First-principles data

perovskite modification of GdScO3, -2% biaxial strain in the (110) film plane, Pnma symmetry, axes of the pseudocubic cell with a ≤ b
functional: PBEsol
remark: the same calculation in PBEsol on the r2SCAN+rVV10 structure missed its lab check
optical permittivity along a: 4.95
optical permittivity along b: 4.95
optical permittivity along c: 4.66

Ca-substituted Ruddlesden-Popper Sr4Ti3O10 (1 Ca on Sr sites per 2 f.u.), zero-stress equilibrium, P1 structure, high-symmetry RP parent axes a ≤ b
functional: PBEsol on r²SCAN+rVV10 geometries
remark: this method missed its lab check
optical permittivity along a: 5.74
optical permittivity along b: 5.74
optical permittivity along c: 5.51

Sr4Ti3O10:La,Na (RP structure, 1 La_Sr and 1 Na_Sr per 2 f.u.), lowest-energy configuration found, zero stress, SG P1, ideal RP-cell axes a ≤ b
functional: LDA
remark: the same calculation in PBEsol on the r2SCAN+rVV10 structure missed its lab check; the Ruddlesden-Popper cell can't hold tilts that may lower it
optical permittivity along a: 5.67
optical permittivity along b: 5.70
optical permittivity along c: 5.31

BaTiO3-based perovskite alloy with 2 Bi on the Ba sublattice and 2 Sc on the Ti sublattice per 8 formula units, SG Cm, 1 SQS, stress = 0, pseudocubic a ≤ b ≤ c
functional: LDA
remark: the same calculation in PBEsol on the r2SCAN+rVV10 structure missed its lab check
optical permittivity along a: 5.96
optical permittivity along b: 5.96
optical permittivity along c: 5.59